Simulation summary

formula & space group & case & method & remark & mean size of an atom's magnetic moment [μB] & largest size of an atom's magnetic moment [μB] \\
\hline
CoAl & Pm-3m & antisite disorder, long-range order parameter 0.00, where 1 is ordered and 0 random, begun with parallel moments & PBEsol & the lattice partly rebuilt itself on relaxing; a cell changed shape, which a film might not allow & 0.27 & 1.42 \\